Calculated properties

WTcBr6 [P-31m] | r2SCAN+U+rVV10 | total magnetic moment per atom 0.00 μ_B/atom